Simulation summary

With r2SCAN+rVV10, we obtain for BiLaSe3 (Pnma, No. 62) a principal component of the electric field gradient at the lanthanum site of -8.11 ×10²¹ V/m², a η of the EFG at La of 0.33, an abs(CQ) for La of 40.4 MHz, a frequency of the uppermost La NQR line of 8.56 MHz, a principal component of the electric field gradient at the bismuth site of 13.1 ×10²¹ V/m² and a η of the EFG at Bi of 0.09.